RPBE on r2SCAN+rVV10 geometries run on ZrB₂(0001)/w-GaN(0001)/ZrB₂(0001) junction in short circuit with B termination of both electrodes, single-domain film of 8 cation layers, abrupt interfaces, AlB₂-type ZrB₂ coherently strained to the film (remark: not checked against measurements; sensitive to the k-mesh; a band edge is near the Fermi level in r2SCAN+rVV10, so carriers may spill into the film) finished: out-of-plane electric field in the film (negative when opposite to the polarization) = 6.9 MV/cm
r2SCAN+rVV10 run on hydroxylated wurtzite ZnO(0001) surface with 5.6 OH per nm² in bridge sites, surface O atom (bonded to H and Zn, and to Al of the adsorbate; 0.7 Å above the adsorbate-free surface's top heavy atom) beside the adsorbed product of the step O-H* + AlCl3 → O-AlCl2* + HCl, 0.92 nm⁻² coverage (remark: the slab has an unscreened polarization field; the product may have lower forms) finished: length of the O–H bond = 0.96 angstrom, length of the O–Zn bond = 2.04 angstrom, surface–adsorbate O–Al bond length = 1.78 angstrom